With r2SCAN, we obtain for solute Cd atoms in cubic ZrC (zirconium monocarbide) (Fm-3m) (Δμ_i ≤ 0 and vacancy E_f ≥ 0 as the only bounds on the rich limits, no limits from other compounds) (remark: this method missed its lab check; this route is in doubt) a Q (V_Zr mechanism, equilibrium, Zr-rich, from the most stable site) of 11.22 eV and a Q (V_Zr mechanism, equilibrium, C-rich, from the most stable site) of 8.10 eV.